Simulation summary

Task: estimate the r²SCAN+rVV10 result for hexagonal BN(0001) deposited on tetragonal BiOI(001).
Answer: ideal work of separation (W_sep) 0.27 J/m^2, closest atomic contact across the interface 3.58 Å and interfacial dipole energy -0.18 eV

Q: What does r²SCAN+rVV10 give for tetragonal CoPt(100) deposited on C-type Ho₂O₃(110) (remark: this method failed a lab check: work of separation)?
A: The ideal work of separation (W_sep) is 1.97 J/m^2.

Task: estimate the r²SCAN+rVV10 result for F-43m InAs(111)A on R-3m Cs2O(0001).
Answer: ideal work of separation (W_sep) 0.40 J/m^2, closest atomic contact across the interface 3.99 Å and interfacial dipole energy 1.66 eV

Q: What does r²SCAN+rVV10 give for P-3m1 TiSe2(0001) on Pmn21 AgCd2GaS4(110) (remark: this method failed a lab check: work of separation)?
A: The ideal work of separation (W_sep) is 0.24 J/m^2.

Task: estimate the r²SCAN+rVV10 result for Pm-3m LiTl(110) on Fm-3m CeO2(111) (remark: this method failed a lab check: work of separation).
Answer: ideal work of separation (W_sep) 1.14 J/m^2

Task: estimate the r²SCAN+rVV10 result for cubic SrMg(100) deposited on rhombohedral KLaO₂(101̄4) (remark: this method failed a lab check: work of separation).
Answer: ideal work of separation (W_sep) 0.78 J/m^2

Task: estimate the r²SCAN+rVV10 result for tetragonal SnO(001) deposited on orthorhombic RuP₂(101).
Answer: ideal work of separation (W_sep) 1.13 J/m^2, closest atomic contact across the interface 2.50 Å and interfacial dipole energy -1.06 eV

Q: What does r²SCAN+rVV10 give for an Au(111)/Co-terminated CoSi(111) stack?
A: The separation work is 2.53 J/m^2, the adhesion energy Wad (capped at twice the metal's surface energy) is 2.45 J/m^2 and the interfacial separation is 1.61 Å.

Task: estimate the r²SCAN+rVV10 result for monoclinic In₂Ge₂O₇(010) deposited on rhombohedral Sb₂Te₂Se(0001).
Answer: ideal work of separation (W_sep) 0.47 J/m^2, closest atomic contact across the interface 2.94 Å and interfacial dipole energy 0.90 eV

Q: What does r²SCAN+rVV10 give for I4/mcm Co2B(101) on Im-3m Nb(100)?
A: The ideal work of separation (W_sep) is 5.10 J/m^2, the closest atomic contact across the interface is 2.22 Å and the work function of Co₂B minus that of Nb is 0.84 eV.

Q: What does r²SCAN+rVV10 give for hexagonal TaB₂(101̄1) deposited on rhombohedral PdCoO₂(011̄2)?
A: The ideal work of separation (W_sep) is 2.14 J/m^2, the closest atomic contact across the interface is 1.48 Å and the work function of TaB₂ minus that of PdCoO₂ is -0.58 eV.

Task: estimate the r²SCAN+rVV10 result for tetragonal Ba₂ZnN₂(101) deposited on fluorite ThO₂(111).
Answer: ideal work of separation (W_sep) 0.41 J/m^2, closest atomic contact across the interface 2.85 Å and interfacial dipole energy -0.45 eV

Task: estimate the r²SCAN+rVV10 result for cubic LaPt₂(111) deposited on ε-ZnO₂H₂(010) (remark: this method failed a lab check: work of separation).
Answer: ideal work of separation (W_sep) 2.21 J/m^2

Q: What does r²SCAN+rVV10 give for an Ag(001)/PtCoO₂(112̄0) stack?
A: The separation work is 1.82 J/m^2, the adhesion energy Wad (capped at twice the metal's surface energy) is 1.82 J/m^2, the contact angle is 66 deg and the interfacial separation is 2.05 Å.

Q: What does r²SCAN+rVV10 give for cubic HfO₂(111) deposited on trigonal CaMg₂Sb₂(0001)?
A: The ideal work of separation (W_sep) is 0.69 J/m^2, the closest atomic contact across the interface is 1.98 Å and the interfacial dipole energy is 0.24 eV.

Task: estimate the r²SCAN+rVV10 result for trigonal SnS₂(0001) deposited on orthorhombic AlInN₂(010) [wurtzite (10-10)].
Answer: ideal work of separation (W_sep) 0.55 J/m^2, closest atomic contact across the interface 3.00 Å and interfacial dipole energy 0.31 eV

Q: What does r²SCAN+rVV10 give for cubic Pd₃Sn(100) deposited on tetragonal YSi₂(001)?
A: The ideal work of separation (W_sep) is 4.85 J/m^2, the closest atomic contact across the interface is 2.35 Å and the work function of Pd₃Sn minus that of YSi₂ is 0.51 eV.

Task: estimate the r²SCAN+rVV10 result for hexagonal WC(101̄0) deposited on delafossite CuCrO₂(11̄02) (remark: this method failed a lab check: work of separation).
Answer: ideal work of separation (W_sep) 2.44 J/m^2

Q: What does r²SCAN+rVV10 give for bilayer NbSe3 (remark: this method failed a lab check: work of separation)?
A: The work of adhesion (Wad) is 0.428 J/m^2.

Task: estimate the r²SCAN+rVV10 result for Al(001) on TaB(101) (CrB structure).
Answer: separation work 3.24 J/m^2, adhesion energy Wad (capped at twice the metal's surface energy) 2.39 J/m^2, contact angle 0 deg and interfacial separation 1.56 Å

Task: estimate the r²SCAN+rVV10 result for trigonal La₂O₃(0001) deposited on tetragonal PbClF(001).
Answer: ideal work of separation (W_sep) 0.46 J/m^2, closest atomic contact across the interface 2.30 Å and interfacial dipole energy -1.37 eV

Q: What does r²SCAN+rVV10 give for rhombohedral Tl₂O(0001) deposited on hexagonal InN(0001)A?
A: The ideal work of separation (W_sep) is 1.29 J/m^2 and the closest atomic contact across the interface is 2.43 Å.

Task: estimate the r²SCAN+rVV10 result for a Pd(001)/corundum-type Al₂O₃(0001) stack (remark: this method failed a lab check: a work of adhesion's change between two substrates).
Answer: separation work 1.40 J/m^2, adhesion energy Wad (capped at twice the metal's surface energy) 1.40 J/m^2 and contact angle 110 deg
Experiment gives Pd on Al2O3 a work of adhesion of 0.735 J/m² (liquid metal, at metal's melting point).

Task: estimate the r²SCAN+rVV10 result for trigonal CaMg₂As₂(101̄1) deposited on tetragonal CdSiAs₂(110).
Answer: ideal work of separation (W_sep) 0.47 J/m^2, closest atomic contact across the interface 2.51 Å and interfacial dipole energy -1.26 eV

Task: estimate the r²SCAN+rVV10 result for a Nb(110)/HfSiO₄(101) stack (remark: this method failed its lab check).
Answer: separation work 1.79 J/m^2, adhesion energy Wad (capped at twice the metal's surface energy) 1.79 J/m^2 and contact angle 106 deg

Task: estimate the r²SCAN+rVV10 result for NiAl(110) on VSi-ended V3Si(001) (A15 structure).
Answer: separation work 3.89 J/m^2, adhesion energy Wad (capped at twice the metal's surface energy) 3.89 J/m^2 and interfacial separation 2.01 Å

Task: estimate the r²SCAN+rVV10 result for P21/m HfTe3(001) on Fm-3m CaTe(100) (remark: this method failed a lab check: work of separation).
Answer: ideal work of separation (W_sep) 0.31 J/m^2

Q: What does r²SCAN+rVV10 give for L12 HfIr₃(100) deposited on orthorhombic Ba₃P₄(010) (remark: this method failed a lab check: work of separation)?
A: The ideal work of separation (W_sep) is 3.25 J/m^2.

Task: estimate the r²SCAN+rVV10 result for cubic ZrC(100) deposited on rhombohedral InSe(0001) (remark: this method failed a lab check: work of separation).
Answer: ideal work of separation (W_sep) 0.56 J/m^2

Q: What does r²SCAN+rVV10 give for cubic ScNiSb(110) deposited on TiO₂(101) (I4₁/amd)?
A: The ideal work of separation (W_sep) is 1.37 J/m^2, the closest atomic contact across the interface is 1.96 Å and the interfacial dipole energy is -1.04 eV.

Q: What does r²SCAN+rVV10 give for a Zn(0001)/HfSi(111) stack?
A: The separation work is 2.05 J/m^2, the contact angle is 0 deg and the interfacial separation is 1.57 Å.

Q: What does r²SCAN+rVV10 give for orthorhombic Ni₃B(010) deposited on cubic LaNi₂(111)?
A: The ideal work of separation (W_sep) is 4.01 J/m^2, the closest atomic contact across the interface is 2.32 Å and the work function of Ni₃B minus that of LaNi₂ is 2.43 eV.